First-principles data

WCl₆/α-Al₂O₃(0001) adsorption system, bare surface, associative (non-dissociative) adsorption at 0.73 nm⁻² by ωB97M-V//r2SCAN+rVV10 (remark: not checked against measurements; at best metastable, as a reacted form is lower in r2SCAN+rVV10) → Ead (negative values indicate attraction to the surface) -0.97 eV
amorphous TiO2 with 4.1 OH per nm², reaction O-H* + Ru(tmm)(CO)3 → O-Ru(CO)3(tmm·H)* (Ru(tmm)(CO)3 = tricarbonyl(trimethylenemethane)ruthenium), 1.46 nm² cell, gas at 10 Pa by transition-state theory on r2SCAN+rVV10 (remark: this method missed its lab check on sticking probabilities; one patch of a glass that a learned potential made; the product can fall back, so it assumes a further step that takes 1 s) → log10 of the net rate per site in s⁻¹ at 150 °C, ignoring competing reactions -4.9, log10 of the net rate per site in s⁻¹ at 250 °C, ignoring competing reactions -4.3, log10 of the net rate per site in s⁻¹ at 350 °C, ignoring competing reactions -5.4, log10 of the net rate per site in s⁻¹ at 450 °C, ignoring competing reactions -6.6
diamond cubic elemental silicon, substitutional cobalt, charge 0, spin 1/2, about C3v symmetry, nucleus: Si with 4 Si at 2.35 to 2.38 Å, 3.81 Å from the atom with the most spin, mean of 6 alike by hybrid DFT (HSE06) (remark: not fully relaxed; may be spin-contaminated; the isotropic part lacks core polarization) → ²⁹Si HFC Axx (principal value of smallest magnitude) -0.90 MHz, ²⁹Si hyperfine parameter A2 (principal values ordered by magnitude) -1.99 MHz, ²⁹Si A-tensor eigenvalue of greatest magnitude 6.99 MHz
bare Ge(100), with buckled dimers (p(2×2)), reaction SiH2Cl2 → SiH2Cl* + Cl*, 1.28 nm² cell, gas at 10 Pa by transition-state theory on optB88-vdW//r2SCAN+rVV10 (remark: r2SCAN+rVV10 missed its lab check on sticking probabilities; a lower path may exist) → kB T² d ln k/dT for the reaction from the adsorbed state at 250 °C 0.35 eV, log10 of the first-order rate constant for reaction of the adsorbed species, in s⁻¹, at 250 °C 8.5, log10(k_−1/s⁻¹) for the reverse step at 250 °C 1.2, log10 of the one-way (forward) rate per site in s⁻¹ at 250 °C, with no reverse reaction 0.7
RuAl (ruthenium monoaluminide) in Pm3̄m, uniaxial strain ⊥ (111), zero transverse strain by RPBE (remark: not checked against measurements; in r2SCAN an instability sets in before the peak) → ideal strength with lateral strains fixed at zero (first peak in true stress) 28.3 GPa, ε_eng at peak tensile stress 33 %
O at the coincidence-site interface joining Ir(111) to TiN(001), most stable interstitial site, 1.02 nm² per solute atom, 16:11 coincidence of surface unit cells, 4.3° in-plane rotation, strain in TiN of 3.6% and 0.3% by DFT (r2SCAN) (remark: not checked against measurements; an idealized interface, with no sites tried inside the TiN) → dopant or impurity segregation energy, bulk Ir substitutional site as zero (negative if trapped) -2.28 eV
the gas-phase dissociative ionization e⁻ + Te(tBu) → Te⁺ + tBu + 2 e⁻ by r2SCAN-D4//ωB97X-D3(BJ) (remark: not checked against measurements) → thermochemical threshold Eth(0 K) 10.83 eV
Sc at the (101̄1)[12̄10] symmetric tilt grain boundary in hcp Ru, substituted for Ru, areal solute concentration 7.6 atoms/nm² by LAK + Landauer transport (remark: the same calculation in r2SCAN missed its lab check on pure metals' clean boundaries; may not be converged) → excess specific resistance relative to the clean boundary 0.682 fΩ m², areal resistance 0.970 fΩ m², mean electron reflection probability 61.2 %, areal Landauer conductance 0.6313 ×10¹⁵ S/m²
coherent rutile TiO₂/GeO₂ multilayer with periodic (100) stacking, 2 and 2 cation planes in turn, stress-free, space group Pmn21, the ideal rutile cell's axes by r2SCAN+rVV10 (remark: not checked against measurements) → a-axis length 4.507 Å, lattice parameter b 4.497 Å, c-axis lattice constant 2.908 Å, V/f.u. 29.47 Å3
freestanding (001)-oriented monoclinic HfO₂ (P21/c) thin film with a thickness of 6 cation layers, after adsorption of 3 H₂O per 26 Å² on each of the two surfaces by PBEsol on r2SCAN+rVV10 geometries (remark: not checked against measurements; some molecules are loosely bound and turn easily; sensitive to the arrangement of H) → absolute difference in E_vac between the top and bottom surfaces 0.00 eV
bare W(110) versus amorphous Si₃N₄ with 4.3 NH₂ and 4.3 NH per nm², initial uptake of tetrakis(dimethylamido)molybdenum after the inhibitor aniline (100 Pa; a layer with a one-molecule gap in each cell wherever it stays), 10 Pa precursor partial pressure by transition-state theory on r2SCAN+rVV10 (no better than guessing on published processes) (remark: this method missed its lab check on sticking probabilities; first steps on ideal surfaces, not a film's selectivity; one patch of a glass that a learned potential made; the reference surface relaxed to a lower form; the slab has a lower form; this approach missed its lab check on selectivity; uptake on W(110) may be too high) → log10 of the uptake rate ratio of W(110) to Si₃N₄ at 150 °C 5.5, log10 of the uptake rate ratio of W(110) to Si₃N₄ at 250 °C 5.7, log10 of the uptake rate ratio of W(110) to Si₃N₄ at 350 °C 5.9
Hf₀.₅Zr₀.₅O₂:Gd,Nb (12.5 and 12.5 cat%, respectively) in the monoclinic P21/c phase, zero stress, one Hf₁₂Zr₁₂Gd₄Nb₄O₆₄ special quasirandom structure (SQS) by hybrid DFT (HSE06) → average clamped static dielectric constant 20.2, lowest eigenvalue of the clamped static dielectric tensor 16.5, intermediate principal component of the static permittivity tensor (clamped) 20.8, largest principal static εr at constant strain 23.2
amorphous gallium zinc oxide with an atomic Ga:Zn ratio of 1:1, O atom (bonded to 2 Ga and 1 Zn; to 1 Ga and 2 Zn without the defect; 1.90 Å from the defect) at an O vacancy holding two H (charge 0; as two H on metals; the missing O was bonded to 2 Ga and 1 Zn; nearest metals Ga at 1.8 Å, Zn at 1.9 Å, Ga at 2.2 Å, Zn at 3.2 Å and Ga at 3.2 Å) by LAK on r2SCAN geometries (remark: such values missed their lab check; a learned potential made the glass) → ¹⁷O NMR quadrupolar coupling parameter C_Q 3.09 MHz
the aqueous oxidation of the Si-Ge bond of Si(SiH3)2(OH)-GeH3 (a cluster model of SiGe) by H2O2, 3 further explicit waters, etchant at 1 mol/L, multistep oxidation by LC-ωPBE-D3(BJ)/SMD//B3LYP-D4 (remark: this method missed its lab check) → ΔG of the reactant complex vs. separated reactants (25 °C) 15.2 kJ mol⁻¹, Gibbs free energy of the first intermediate (adduct) relative to the separated reactants at 25 °C 83.5 kJ mol⁻¹, Gibbs free energy change from the isolated reactants to the second transition state (hydrogen transfer) at 25 °C 87.3 kJ mol⁻¹, free energy of intermediate 2 (an adduct) with respect to the isolated reactants at 25 °C 84.7 kJ mol⁻¹, Gibbs energy of the third transition state relative to the separated reactants (Ge-O forms, Si-Ge breaks, O-O breaks and 2 H transfers, 25 °C) 109.9 kJ/mol, Gibbs free energy change from the separated reactants to the product complex at 25 °C -422.3 kJ mol⁻¹
gas-phase ion-pair formation e⁻ + SnCl2(OEt) → SnCl(OEt)⁺ + Cl⁻ + e⁻ by B2GP-PLYP-D3(BJ)//ωB97X-D3(BJ) (remark: not checked against measurements) → thermochemical threshold Eth(0 K) 7.49 eV
V_O in a-In-Ga-Zn-O (In:Ga:Zn = 5:1:3), structure 4, 168 atoms per cell by HSE06 (relaxed in HSE06) + transition-state theory with r2SCAN prefactors (remark: a learned potential made the glass; not checked against measurements; corrected for the glass's own relaxation) → log10 of the defect diffusion coefficient in cm²/s for charge state +2 at 100 °C -24.7, log10 of the defect diffusion coefficient in cm²/s for charge state +2 at 200 °C -19.7, log10 of the defect diffusion coefficient in cm²/s for charge state +2 at 300 °C -16.5, log10 of the defect diffusion coefficient in cm²/s for charge state +2 at 400 °C -14.2